First-principles data

| Formula | Space group | Functional | Remark | Energy of mixing from MgZr3 and MgIn3 in the I4/mmm structure [meV/atom] |
|---|---|---|---|---|
| Mg2Zr3In3 | C222, No. 21 | vdW-DF2 | doubtful: the cell and its end members may not have kept one structure | 1.162 |